When monoclinic InGa2BPN3 in Cm is calculated with PET-OMAD-S (machine-learned potential), the V/N is 12 A^3/atom.
When Li5AgCu4 in Cmmm is calculated with GGA-PBEsol, the bulk elastic modulus is 47 GPa.
When ScTiZn in P4/nmm is calculated with LDA, the density of electronic states g(E) within roughly 0.2 eV on either side of the Fermi level is 0.979 states/eV per atom.
We ran r²SCAN on YCuTe2 in P2/m and found that its lowest zone-center optical phonon frequency (negative if imaginary) is 54.89 cm^-1, its orientation-averaged phonon thermal conductivity at 300 K is 2.043 W m⁻¹ K⁻¹ and its direction-averaged lattice contribution to the thermal conductivity at 300 K with every element isotopically pure is 2.050 W m⁻¹ K⁻¹.
We ran r2SCAN0 on MgCd4S2Se3 in Imm2 and found that its calculated smallest valence-to-conduction band gap at the same k-point is 2.913 eV.
We ran PBEsol on HSE06 bands with spin–orbit coupling on Sc2O2S in P-3m1 (-1.5% biaxial strain in the (0001) plane) and found that its isotropically averaged electron mobility μe at 300 K is 66.08 cm²/Vs, its electron mobility μn (avg. in strained plane, T = 300 K) is 73.51 cm²/Vs, its electron mobility perpendicular to the strained plane at 300 K is 51.20 cm²/Vs, its 300 K hole mobility μp, avg. over crystal directions is 29.20 cm²/Vs, its average μh in the strain plane at 300 K is 42.77 cm²/Vs and its hole drift mobility perpendicular to the plane of strain (T = 300 K) is 2.054 cm²/Vs.
When LaY2Cd in Pmm2 is calculated with r²SCAN, the formation energy from the elements is -0.1 eV per atom.
We ran GGA-PBEsol on Pb2Mg2S3Se in R-3m (remark: doubtful: the gap is so narrow that the bands may be inverted) and found that its electron effective mass m* is 0.32 m_0.
We ran PET-OMAD-S (machine-learned potential) on In4AlP5 in R3m and found that its bulk elastic modulus is 69 GPa.
We ran HSE on rhombohedral Sn2TiS3Se3 in R3 and found that its calculated smallest valence-to-conduction band gap at the same k-point is 1.236 eV.
When orthorhombic MgHg2SSe2 in Cmc2_1 is calculated with r²SCAN, the lowest zone-center optical phonon frequency (negative if imaginary) is 22.62 cm^-1.
We ran CHGNet 0.3.0 (machine-learned potential) on monoclinic ZnSiPSb in Cc (-1.5% biaxial strain in the (001) plane) and found that its E(ε) − E(0) is 1.012 meV/atom and its average in-plane normal stress (+ tensile, − compressive) is -0.481 GPa.